Compound, System, Theory, Remark, Result
clean TiN(100) surface, "surface Ti atom (bonded to 5 N, and to Cl of the adsorbate; 0.1 Å below the adsorbate-free surface's top heavy atom; one of 3 alike) beside intact adsorbed SiMeCl3, θ = 0.86 nm⁻²", r2SCAN ΔSCF on r2SCAN+rVV10 geometries, "its lab check passed, but had no case like this; at best metastable, as a reacted form is lower", Ti 2p3/2 core-level shift with respect to the substrate line 0.06 eV; initial-state component of the Ti 2p3/2 binding energy shift with respect to the substrate line 0.15 eV; final-state component of the Ti 2p3/2 CLS (referenced to the substrate line) -0.09 eV
adsorbate-free Al(111), "Ti atom (bonded to 4 N, and to 2 Al of the surface) of intact adsorbed Ti(NMe2)4, θ = 0.91 nm⁻²", r2SCAN ΔSCF on r2SCAN+rVV10 geometries, "not checked against measurements; partly dissociated, with a bond stretched by over 18%; less sure for a transition metal in a compound", "core-level Ti 2p3/2 binding-energy shift (relative to Ti bonded to 4 N in gaseous Ti(NMe2)4, after adding the adsorbate-free surface's work function) -1.32 eV; initial-state part of the Ti 2p3/2 shift (relative to Ti bonded to 4 N in gaseous Ti(NMe2)4, after adding the adsorbate-free surface's work function) 1.93 eV; final-state (screening) part of the Ti 2p3/2 shift (relative to Ti bonded to 4 N in gaseous Ti(NMe2)4, after adding the adsorbate-free surface's work function) -3.25 eV"
hydroxylated anatase TiO₂ (001) facet with 4.7 singly coordinated OH groups per nm², "Ti atom (in C4H11O3Ti; bonded to 3 O, and to 2 O of the surface) of the adsorbed product of the step O-Ti(OEt)3* + H2O → O-Ti(OH)(OEt)2* + EtOH (earlier: Ti(OEt)4 monomer binds at O-H and loses OEt as EtOH), θ = 0.78 nm⁻²", r2SCAN ΔSCF on r2SCAN+rVV10 geometries, "its lab check passed, but had no case like this; the real surface's full reconstruction is left out; the product may have lower forms; less sure for a transition metal in a compound", Ti 2p3/2 core-level shift with respect to the substrate line -0.67 eV; initial-state component of the Ti 2p3/2 binding energy shift with respect to the substrate line -1.18 eV; final-state component of the Ti 2p3/2 CLS (referenced to the substrate line) 0.51 eV
clean C54 TiSi₂(001) surface, "surface Ti atom (bonded to 8 Si, and to Se of the adsorbate; level with the adsorbate-free surface's top heavy atom) beside intact adsorbed H2Se, θ = 0.64 nm⁻²", r2SCAN ΔSCF on r2SCAN+rVV10 geometries, "its lab check passed, but had no case like this; the thin slab distorts; the surface is metastable, as it has a lower form; at best metastable, as a reacted form is lower", Ti 2p3/2 core-level shift with respect to the substrate line 0.48 eV; initial-state component of the Ti 2p3/2 binding energy shift with respect to the substrate line 0.81 eV; final-state component of the Ti 2p3/2 CLS (referenced to the substrate line) -0.33 eV